Simulation summary

Compound & Symmetry & Case & Theory & Remark & Result \\
\hline
orthorhombic As1 In5 P2 Sb2 & #44 & - & PET-OMat-S (machine-learned potential) & - & formation energy -0.16 eV/atom \\
Cd2Hg2SiGeSe8 & C2 & - & PBEsol & doubtful & static dielectric constant 14.6 \\
orthorhombic lithium ozonide(100) slab & #44 & 4.1 Å thick film & HSE06 & doubtful: it includes the strain energy of another functional's geometry & surface energy 0.32 J/m2 \\
B2 PdIn & - & As replacing In (AsIn), 1 in every 16 substituted & SevenNet-0 (machine-learned potential) & - & substitution energy 0.88 eV \\